DFT results

rev-vdW-DF2 on r2SCAN+rVV10 geometries predicts that the reaction Mg-O + HF → Mg-F + H-O of one molecule with one Mg-O bond in CaMgSi2O6 glass (averaged over 3 representative bonds) (remark: the same calculation in r2SCAN+rVV10 missed its lab check on reaction energies; a learned potential made the glass; the search is unsure in glasses with a metal; many such bonds gave no path; at some sites the attacked bond doesn't fully break) has a ΔE_rxn (vs. free molecule + empty glass, negative = favourable) of -0.32 eV. HSE06 gives the boron–vacancy pair in diamond-cubic Ge in Fd-3m (total magnetization (μB): 0 for q = -1, 1 for q = -2) (remark: the spin is unsure; the pair isn't bound at some charges; depends on the cell's size) a mass-weighted lattice relaxation ΔQ between the -1 and -2 charge states of 2.75 amu^½ Å and a ΔR_max between charge states -1 and -2 of 0.13 Å. r2SCAN gives an O atom (bonded to 4 In; 3.72 Å from the defect) at interstitial H (charge -1; as H on metal; nearest metals Zn at 1.8 Å, In at 1.9 Å, In at 2.3 Å, Zn at 2.8 Å and Zn at 3.2 Å) in amorphous InZnO_x (In/Zn = 1/2) (remark: not checked against measurements; a learned potential made the glass; usually not the lowest form at this charge; includes a lasting rearrangement of the glass; without the cell's charged background, about 0.2 eV higher per unit of positive charge; with the core hole its sign may differ) an initial-state contribution to the O 1s binding energy shift from the average over O atoms in the defect-free film of 0.05 eV and an O 1s binding energy shift in the initial-state approximation, relative to the same atom without the defect of -0.04 eV. transition-state theory on HSE06-D3(BJ)//r2SCAN+rVV10 with a ωB97M-V cluster correction gives the reaction O-SiHCl2* + H2O → O-SiCl2(OH)* + H2 (co-reactant's ligand exchange; following O-H* + SiHCl3 → O-SiHCl2* + HCl; the grafted Si is bonded to one O of the surface) on SiO2(101) (α-cristobalite, 4.9 single silanols/nm²) (calculated in a cell of 1.63 square nanometers) (remark: r2SCAN+rVV10 missed its lab check on barriers) a log10 of the gas-surface reaction rate per available site (s⁻¹) at a reactant partial pressure of 1 Torr and 100 °C of -9.6, a log10 of the gas-surface reaction rate per available site (s⁻¹) at a reactant partial pressure of 1 Torr and 200 °C of -7.5, a log10 of the gas-surface reaction rate per available site (s⁻¹) at a reactant partial pressure of 1 Torr and 300 °C of -6.1, a log10 of the gas-surface reaction rate per available site (s⁻¹) at a reactant partial pressure of 1 Torr and 400 °C of -5.1, a lg(k/s⁻¹) for passage over the barrier from the adsorbed state at 100 °C of -7.5 and a lg(k/s⁻¹) for passage over the barrier from the adsorbed state at 200 °C of -3.6. optB88-vdW//rev-vdW-DF2 predicts that *Ir(CH2CHCHCH) → *Ir + *CH2CHCHCH on Ir(100) (remark: the same calculation in rev-vdW-DF2 missed its lab check) has an energy barrier for the surface reaction from the adsorbed initial state of 0.69 eV. ωB97X-D3(BJ) gives the transition state of the gas-phase reaction MoCp2 + Si(OOH)(OSiH3)3 → MoH(OOSi(OSiH3)3)Cp2 (singlet path; second reactant: a molecular model of a hydroperoxide; surface modeled: silica) a length of the breaking H–O bond of 1.22 Å, a Mayer bond order of the breaking H–O bond of 0.43, a Mo-H distance (forming bond) of 1.81 Å, a Mayer's bond order for the nascent molybdenum-hydrogen bond of 0.44, a Mo-O distance (forming bond) of 2.31 Å and a Mayer's bond order for the nascent molybdenum-oxygen bond of 0.26. r2SCAN+rVV10 on rev-vdW-DF2 geometries gives an ordered monolayer of the amine C4H11N (R-NH2 → RNH2*, R = butyl) on clean Al(111) single-crystal surface (remark: not checked against measurements; a thicker slab binds a little more weakly; a small difference, which magnifies errors) a differential reaction energy per molecule from 3.63 to 4.15 molecules/nm² (negative = favorable) of -0.3 eV and a differential reaction energy per molecule from 4.15 to 4.84 molecules/nm² (negative = favorable) of -0.7 eV. HISS gives an yttrium vacancy in cubic Y2O3 in Ia-3 (Y site surrounded by 6 O atoms averaging 2.28 Å away, m_tot(q = +2) = 3 μB, m_tot(q = +1) = 2 μB) (remark: the spin is unsure; such values missed their lab check) a 0 K emission peak width (FWHM) for capture of a CBM electron by the +2 charge state of 0.58 eV. r2SCAN gives an O atom (bonded to 3 Ga; to 4 Ga without the defect; 2.06 Å from the defect) at an O vacancy holding one H (charge -1; as H on metal; the missing O was bonded to 3 Ga; nearest metals Ga at 1.9 Å, Ga at 2.0 Å, Ga at 2.2 Å, Ga at 3.0 Å and Ga at 3.2 Å) in amorphous Ga2O3 (remark: not checked against measurements; a learned potential made the glass; metals trap two of the electrons; without the cell's charged background, about 0.2 eV higher per unit of positive charge; with the core hole its sign may differ) an initial-state contribution to the O 1s binding energy shift from the average over O atoms in the defect-free film of -0.58 eV and an O 1s binding energy shift in the initial-state approximation, relative to the same atom without the defect of -0.22 eV. HSE06 gives tungsten substituted on the Hf sublattice and paired with a neighbouring S vacancy in free-standing 1T-HfS2 monolayer (remark: depends on the cell's size; not checked against measurements) a pairing energy (neutral defects, isolated defects minus complex) of 1.03 eV. HSE06 predicts that N on O's site near the interface of SiO2 on the polar faces of GaN (2.6 Å into the amorphous SiO2 from interface 2, the N face, (000-1), of GaN against SiO2, at a site bonded to 2 Si) (remark: one site in one model; includes a wider rearrangement of the stack; not converged with the cell's size; this method missed its lab check) has a U_eff = E(q+1) + E(q−1) − 2E(q) at q = +2 of 0.33 eV and a U_eff = E(q+1) + E(q−1) − 2E(q) at q = +1 of 0.55 eV. r2SCAN+rVV10 predicts that the reaction SiCl3* + H* → SiCl2* + HCl(g) (elimination from an adsorbed fragment; the group's Cl leaves with the other site's H) at two neighbouring atoms of a step's edge (Si-SiCl3 and Si-H) on stepped silicon (001)-(2×1) surface, nonrebonded SB edge structure, all other surface sites capped by H (cell cross-section 4.73 nm² parallel to the surface) has a d(Cl–H) at the TS (bond formed) of 1.42 Å, a d(Si–Cl) at the TS (bond cleaved) of 2.95 Å, a d(Si–H) at the TS (bond cleaved) of 1.91 Å and a minimum possible magnitude of the imaginary frequency at the saddle point of 316 1/cm. HSE06 gives vanadium (V, which isn't a vacancy) on Hf's site in HfSiO4 in I41/amd (charge -2, spin 3/2, about C2v symmetry, nucleus: Si with 4 O at 1.60 to 1.64 Å, 3.49 Å from the atom with the most spin, mean of 2 alike) (remark: the isotropic part lacks core polarization) an eigenvalue of A(²⁹Si) closest to zero of -1.01 MHz, a ²⁹Si principal hyperfine coupling constant (intermediate in magnitude) of -1.32 MHz and a largest-magnitude principal value of the ²⁹Si hyperfine tensor of -2.27 MHz. r2SCAN predicts that an O atom (bonded to 1 In, 2 Ga and 1 Zn; 3.16 Å from the defect) at an O vacancy (charge 0; the missing O was bonded to 3 In and 1 Ga; nearest metals Ga at 1.6 Å, In at 1.8 Å, In at 2.6 Å, In at 2.7 Å and Ga at 3.2 Å) in amorphous In-Ga-Zn oxide (In:Ga:Zn = 1:4:1) (remark: not checked against measurements; a learned potential made the glass; with the core hole its sign may differ) has an initial-state contribution to the O 1s binding energy shift from the average over O atoms in the defect-free film of 0.29 eV and an O 1s binding energy shift in the initial-state approximation, relative to the same atom without the defect of 0.06 eV. PBEsol + Kubo-Greenwood predicts that the amorphous phase of Ni3Al (liquid-quenched, aligned initial moments, atoms fixed, σ = σ↑ + σ↓) (remark: this method missed its lab check on glasses; spin mixing could raise it; a learned potential made the glass) has a residual (temperature-independent) part of the resistivity of 81.2 uOhm cm. PBEsol predicts that zirconium at the coincidence-lattice interface between Cu(111) and the Al-terminated (0001) face of wurtzite-structure AlN (one solute atom per 0.72 nm², with AlN strained -2.2% and -2.2% to fit a 13:9 surface-cell match at 13.9° rotation) (remark: not checked against measurements; an idealized interface, with no sites tried inside the AlN) has a segregation energy at the preferred site with respect to the substitutional position in bulk Cu (negative = exothermic) of -0.40 eV.